We ran HSE06 on r²SCAN+rVV10 geometries on single-layer GaS capped with an antiparallel MgCl2 monolayer in the AbbA CbA arrangement (sites lettered from the bottom, anions in capitals, strained to a common lattice) (remark: not checked against measurements) and found that its calculated electronic band gap is 3.20 eV. When an O atom (bonded to 4 In; 3.72 Å from the defect) at interstitial H (charge +1; as a hydroxyl; nearest metals Zn at 2.5 Å, In at 2.5 Å, Ga at 2.7 Å, In at 2.7 Å and In at 2.9 Å) in amorphous indium gallium zinc oxide with an atomic ratio of In:Ga:Zn = 2:1:1 is calculated with r²SCAN (remark: such values missed their lab check; a learned potential made the glass; includes a lasting rearrangement of the glass), the ¹⁷O QCC (C_Q) is -3.30 MHz and the asymmetry parameter of the nuclear quadrupole interaction is 0.44. When interstitial O near the HfO2/Ge(001) interface (0.5 Å into the Ge from interface 1, the upper (001) face of Ge against HfO2, bonded to 2 Ge at charge +2, bonded to 1 Ge + 1 Hf at charge -2) is calculated with HSE (remark: one site in one model; includes a wider rearrangement of the stack; not converged with the cell's size; this method missed its lab check; includes rebonding), the ΔQ (+2/0) is 21.9 amu^½ Å. We ran r²SCAN+rVV10 on a Cl atom (bonded to Al of the surface) of the adsorbed product of the step TiCl4 → TiCl3* + Cl* on Al(111) (clean surface) (coverage 0.91 per nm²) (remark: the product may have lower forms) and found that its distance from adsorbate Cl to the bonded surface Al atom is 2.19 Å and its z coordinate relative to the highest non-hydrogen atom of the slab without adsorbate is 2.5 Å. We ran r²SCAN ΔSCF on r²SCAN+rVV10 geometries on a C atom (bonded to 2 H, C and Zn; one of 2 alike) of intact adsorbed ZnEt2 on (100)-oriented Si0.5Ge0.5 with a bare surface (tilted dimers, p(2×2) superstructure) (coverage 0.82 per nm²) (remark: not checked against measurements; one random arrangement of the alloy; at best metastable, as a reacted form is lower) and found that its core-level binding-energy shift of C 1s with respect to C bonded to 2 H, C and Zn in ZnEt2 vapor is -1.62 eV, its ΔEi for C 1s relative to C bonded to 2 H, C and Zn in gaseous ZnEt2 is 0.22 eV and its final-state (screening) part of the C 1s shift (relative to C bonded to 2 H, C and Zn in gaseous ZnEt2) is -1.84 eV. When the reaction HF + Si(OH)3(OSiF(OH)2) → 2 SiF(OH)3 in aqueous solution (undissociated molecules at 1 mol/L in pure water, no explicit solvent) is calculated with PBE0-D3(BJ)/SMD//B3LYP-D4 (remark: checked against only a few measurements; the continuum hydrates HF too weakly), the Gibbs free energy change for the reaction at 25 °C is -30.6 kJ mol⁻¹. We ran r²SCAN+rVV10 on RuO4 on bare h-La2O3(0001) (coverage 0.83 per nm², intact) and found that its shortest bond length between an O atom of the adsorbate and an La atom of the surface is 2.60 Å, its shortest bond length between an Ru atom of the adsorbate and an O atom of the surface is 2.13 Å and its largest change in ruthenium-oxygen bond length on adsorption is 0.045 Å. We ran HSE06 on r²SCAN geometries on an O atom (bonded to 4 In; 1.73 Å from the defect) at an O vacancy (charge +2; the missing O was bonded to 4 In; nearest metals In at 2.1 Å, In at 2.3 Å, In at 2.6 Å, In at 2.7 Å and In at 3.3 Å) in In2O3 in the amorphous state (remark: such values missed their lab check; a learned potential made the glass) and found that its ¹⁷O QCC (C_Q) is 3.45 MHz.